First-principles data

## rubidium samarium copper selenide (RbSm2CuSe4) (space group Cmcm)
r2SCAN+rVV10 results
remark: 4f levels left out
energy above hull: 0.0 meV/atom
density: 5.90 g/cm³

## aluminum chromium fluoride (AlCrF5) (space group Immm)
r2SCAN+U results
mean Bader basin volume (Al): 3.0 Å³
mean Bader basin volume (Cr): 10.7 Å³
mean Bader basin volume (F): 14.0 Å³

## dimorphite (tetraarsenic trisulfide)
r2SCAN+rVV10 results
distance to the next valence band: 0.00 eV

## Cu2MnTe4 (space group Imma)
r2SCAN results
states at the Fermi level: 0.62 per eV per atom

## BaZn2F6 (space group C2/m)
r2SCAN shifted to the HSE06 gap results
refractive index at 589 nm (along a): 1.45
refractive index at 589 nm (along b): 1.47
refractive index at 589 nm (perpendicular to the ab plane): 1.47

## MnGe2Cl6 (space group C2/m)
r2SCAN+U+rVV10 shifted to the HSE06 gap results
onset of direct absorption at 1 per μm: 3.98 eV
computed onset above band gap: 0.12 eV
onset of direct absorption at 10 per μm: 4.63 eV
direct absorption at 589 nm: 0.00 per μm
efficiency of an ideal solar cell 0.5 μm thick by direct absorption: 0.0 %

## Zr3CoNiPdAl3 (space group P-6)
r2SCAN results
field gradient Vzz (Pd): 17.3 ×10²¹ V/m²
field gradient's asymmetry (Pd): 0.00
quadrupole coupling size (Pd): 276 MHz
highest NQR line (Pd): 82.7 MHz
field gradient Vzz (Al): 0.94 ×10²¹ V/m²
field gradient's asymmetry (Al): 0.53

## Ir-Pd-Al compound IrPdAl2 (space group Fm-3m), Mössbauer hyperfine parameters of 193Ir
r2SCAN results
isomer shift against Ir metal (Ir): 0.30 mm/s
quadrupole splitting (Ir): 0.00 mm/s